Computed values

Within HSE12s, YCrRh6 (P4/mmm) is found to have a density of states within about 0.2 eV of the Fermi level of 0.571 states/eV per atom.
Cs4Ca2Cl4IBr3 (Amm2) (uniaxial strain ∥ [010]: +1%) was studied in DFT (PBEsol), where its volume equals 37.4 Å³/atom.
hexagonal SrNiO3 (at 6 gigapascals) was studied in PET-OMat-S (machine-learned potential), where its volume equals 11.5 Å³/atom.
Within DFT (PBEsol), monoclinic MgWO4 is found to have a static dielectric constant of 13.6. Experiment gives it a static permittivity of 18 (298 K, eps22 component, 5-500 kHz).
Within WC, InSbP2O8 (C2/m) is found to have an electron effective mass of 0.65 m_e.
Cu2GeTe3 (Cm) (Imm2 atomic arrangement) was studied in r2SCAN meta-GGA, where its lattice constant a equals 7.315 Å, its lattice constant b equals 12.64 Å, its lattice constant c equals 4.296 Å, its density equals 6.014 g/cm³ and its mean distance to the nearest neighbour equals 2.565 Å. In the lab, Cu2GeTe3 (tetragonal) shows a density of 6.13 g/cm³ (X-ray density, X-ray diffraction).
Ga4BN4As (R3m) was studied in MS1, where its computed band gap equals 0.00 eV.
Within DFT (PBEsol), Rb2KAg3Sb2 (R-3m) (+2% biaxial strain in the (10-10) plane) is found to have a volume of 32.6 Å³/atom.